Calculated properties

## ordered Ge₀.₅Si₁.₅C₃ (Cm, no. 8), at 10 GPa
HSE06 results
atomic volume: 9 Å³/atom

## La₂AgP₂O (C2/m, no. 12)
PBEsol results
atomic volume: 20 Å³/atom

## Be3Cd3S5Se (P3m1)
PBE0 results
computed Eg: 3.1 eV

## MgZn4Se3Te2 (R3m)
r²SCAN results
atomic volume: 26 Å³/atom

## MgVO3 (Cmcm), +1.6% biaxial strain in the (100) plane
PBEsol results
softest optical mode frequency at q = 0 (negative if unstable): 101.2 cm-1

## Ca₂AuP (R3m, no. 160)
optB88-vdW results
bulk modulus K: 41 GPa

## LaCoSn₅ (P4/mmm, no. 123)
SCAN+rVV10 results
D(E) averaged from about 0.2 eV below to about 0.2 eV above EF: 0.540 states/eV per atom

## Hg3ZnS2Te2 (Pmm2)
r²SCAN results
remark: without LO-TO splitting
top zone-centre optical mode: 252 cm-1

## Na2HgGeSe4 (I-42m)
PBEsol results
bulk modulus K: 28 GPa

## BaAg2S2 (P-3m1)
PET-MAD-S 1.6 (machine-learned potential) results
E_f: -1.1 eV/atom

## SrCaO4 (C2), +1.5% biaxial strain in the (001) plane
PET-OMat-S (machine-learned potential) results
softest optical mode frequency at q = 0 (negative if unstable): 124.9 cm-1
average κL at 300 K: 4.231 W/m-K
mean phonon thermal conductivity κph at 300 K, excluding phonon-isotope scattering: 4.245 W/m-K

## Sr₂Cd₄AlInSi₂ (C2, no. 5)
r²SCAN results
E_f: -0.3 eV/atom

## Hf₂Zr₂CN₃ (Pmmm, no. 47)
LAK results
D(E) averaged from about 0.2 eV below to about 0.2 eV above EF: 0.290 states/eV per atom

## SrCd2Sn2 (I4/mmm)
r²SCAN results
E_f: -0.4 eV/atom

## ScRhNi₂ (P4/mmm, no. 123)
HSE12 results
remark: doubtful: it relaxed to a cell whose proportions differ from the given one's by over 8%
atomic volume: 14 Å³/atom

## SnSTe (I212121), -3% uniaxial strain along [100]
SevenNet-l3i5+D3(BJ) (machine-learned potential) results
remark: doubtful: it relaxed to a cell whose proportions differ from the given one's by over 8%
atomic volume: 33 Å³/atom